Computed values

We ran DFT (PBEsol) on PbSiCSn (R3m) and found that its frequency of the lowest Γ-point optical mode (negative values denote imaginary frequencies) is 17.70 cm-1.

We ran DFT (PBEsol) on Lu2C3N6 (R32) (+1.5% biaxial strain in the (10-10) plane) and found that its frequency of the lowest Γ-point optical mode (negative values denote imaginary frequencies) is 88.65 cm-1, its ⟨ε_∞⟩ is 3.984 and its zero-frequency electronic refractive index (directional average) is 1.996.

When ordered Ba0.5Ca0.5O2 (C2/m) is calculated with r2SCAN+D3(BJ), the maximum phonon frequency at Γ (simulation cell) is 945.1 cm-1.

When Ru3HfSc2Si3 (Amm2) is calculated with DFT (PBEsol), the V/N is 15.1 Å³/atom.

We ran PET-MAD-S 1.6 (machine-learned potential) on GePb2Si2C4Sn (P1) (-1% uniaxial strain along [001]) and found that its frequency of the lowest Γ-point optical mode (negative values denote imaginary frequencies) is 85.35 cm-1.

We ran DFT (PBEsol) on Cu2NiFe (P4mm) and found that its N(E) within ~0.2 eV of E_F is 0.688 states/eV per atom, its average electron speed at the Fermi level is 3.931 10⁵ m/s, its spin polarisation near the Fermi level is -40.49 % and its largest local spin magnetic moment μ_spin is 2.535 μB.

We ran vdW-DF3-opt1 on Al2Sr2Si2P3N3 (P1) and found that its m_e* is 0.47 m_0.

We ran HISS on Ti4TaIr3 (I4/mmm) and found that its computed E_g is 0.00 eV.

We ran rev-vdW-DF2 on P2S (P2_1/m) and found that its m_e* is 0.33 m_0.

We ran HSE06 hybrid DFT on PtSrGe2Si (I4mm) (remark: doubtful: it includes the strain energy of another functional's geometry) and found that its E_f is -0.66 eV per atom.

When Al3PAs2 (Imm2) is calculated with PET-MAD-S 1.6 (machine-learned potential), the G_VRH is 42.32 GPa, the VRH-averaged elastic modulus E is 106.0 GPa, the VRH Poisson's ratio is 0.252, the empirically estimated Vickers hardness is 6.390 GPa, the longitudinal wave speed c_L in a polycrystal is 6.239 km s⁻¹ and the speed of sound (shear waves, polycrystal) is 3.593 km s⁻¹.

When Mg4Rb2KCsP4 (I4mm) (biaxial ε_∥ = +2%, (100) plane) is calculated with GW (G0W0 from r2SCAN), the computed E_g is 2.44 eV.

When MoTa4VC6 (P-3m1) is calculated with DFT-LDA, the N(E) within ~0.4 eV of E_F is 0.439 states/eV per atom.

We ran PET-OMat-S (machine-learned potential) on Cd2RuZr3 (P4/mmm) and found that its V/N is 20.5 Å³/atom.

We ran MACE-MPA-0 (machine-learned potential) on Sn2Ru2LaSc (P4mm) and found that its V/N is 23.2 Å³/atom.

We ran r2SCAN meta-GGA on Ga3NPSb (P3m1) and found that its V/N is 19.8 Å³/atom.